First-principles data

crystal & space group & case & theory & remark & result \\
\hline
Ba$_{2}$O$_{6}$TaZr & Fm$\bar{3}$m & on the lattice of Ba2TiTaO6 & TPSS & - & density of states within about 0.2 eV of the Fermi level 0.178 states/eV per atom \\
AlCo$_{3}$Mn$_{2}$ & Cmmm & +2.25% biaxial strain in the (100) plane & r²SCAN & - & lowest optical phonon at the zone centre (negative if imaginary) 151.8 cm⁻¹ \\
β-cristobalite AlO$_{4}$P & F$\bar{4}$3m & - & HSE & without LO-TO splitting & highest zone-center phonon frequency 1207 cm⁻¹ \\
I$_{3}$In$_{2}$Na & Immm & - & r²SCAN & - & mean electron effective mass 0.40 electron masses \\